When the (001) surface of InBe2PN4 [I-42m, #121] is calculated with r2SCAN+rVV10, the surface formation energy is 2.38 J/m2.
When NiN2O6 [P-1, #2] is calculated with PBEsol, the volumetric mass density is 2.53 g/cm^3 and the signed distance to the hull of all other phases (positive above) is 23 meV atom⁻¹.
We ran r2SCAN on Mn2FeRh4Sn [Pmmn] and found that its rigidity modulus is 96 GPa and its Young modulus is 249 GPa.
When Cr3SrO4 [Pm-3n, #223] is calculated with r2SCAN, the net magnetization is 0.00 μB/atom.
When PdIn7V7O28(SO4) [P1] is calculated with r2SCANh, the volumetric mass density is 4.67 g/cm^3 and the signed distance to the hull of all other phases (positive above) is 29 meV atom⁻¹.
When Ga15In16Si2P31 [Pm, #6] is calculated with HSEsol, the net magnetization is 0.00 μB/atom.
When In2BiYS6 [Pmn21, #31] is calculated with r2SCAN+rVV10, the volumetric mass density is 5.14 g/cm^3 and the cohesion energy is 4.12 eV atom⁻¹.
When In2Se5 [P21/m, #11] is calculated with HSE06, the calculated bandgap energy is 1.89 eV.
We ran r2SCAN on Co2Ni [P-3m1] and found that its mean atomic volume is 10.6 Å³/atom.
We ran r2SCAN on BaCoAl4 [Pmma] and found that its calculated bandgap energy is 0.00 eV.
We ran r2SCAN on the (001) surface of Pb4Ta3Ti6C6Sb2 [C2/m, #12] and found that its r2SCAN energy change on adsorption of H2O without dissociation is -0.12 eV.
We ran r2SCAN+rVV10 on Th5NaCsSb6 [R3m, #160] and found that its volumetric mass density is 7.53 g/cm^3, its cohesion energy is 4.82 eV atom⁻¹ and its density of states at the Fermi level is 0.59 per eV per atom.
We ran band alignment (HSE06, as a correction to r2SCAN) on the (100) surface of MgHo2GeO6 [Pca21, #29] and found that its lower of the electron and hole barriers from GaAs (HSE06, most stable facet) is 1.61 eV.
When the (100) surface of ScTiN2 [Fd-3m] is calculated with r2SCAN, the surface formation energy is 1.43 J/m2.
We ran r2SCAN on ilmenite-type TaLiO3 and found that its rigidity modulus is 40 GPa and its Young modulus is 105 GPa. When TaLiO3 (R3c) is measured, the Young's modulus is 200 GPa (approximate value). When TaLiO3 (trigonal, R3c) is measured, the shear modulus is 92.02 GPa (298 K, Hill average of measured adiabatic single-crystal elastic constants).
When Ir3Ni2Th [P6/mmm, #191] is calculated with r2SCAN, the rigidity modulus is 99 GPa and the Young modulus is 260 GPa.
When ZrHf2C2N [P63/mmc, #194] is calculated with r2SCAN, the E_form is -1.36 eV atom⁻¹.
We ran r2SCAN on Al8Ti7Mg [I4/mmm, #139] and found that its E_form is -0.39 eV atom⁻¹.
We ran r2SCAN on TaAsO4 [Pna21, #33] and found that its volumetric mass density is 6.66 g/cm^3, its signed distance to the hull of all other phases (positive above) is 31 meV atom⁻¹ and its cohesion energy is 5.96 eV atom⁻¹.
We ran r2SCAN on Ba3YCu4O8 [P4/mmm] and found that its E_form is -2.04 eV atom⁻¹.
When Cd2Al6Te11 [P1] is calculated with r2SCAN+rVV10, the mean atomic volume is 32.1 Å³/atom.
We ran r2SCAN+rVV10 on Y6BaK4S12 [C2/m, #12] and found that its net magnetization is 0.00 μB/atom.
When the (201) surface of Se8S [C2, #5] is calculated with r2SCAN, the surface formation energy is 0.09 J/m2.
When Ca4BaSi2N6 [C2/c, #15] is calculated with an estimate of Ce³⁺'s light (r2SCAN+U ΔSCF and a learned potential's force constants, scaled to measurement), the estimated Ce³⁺ 5d→4f emission energy is 1.13 eV.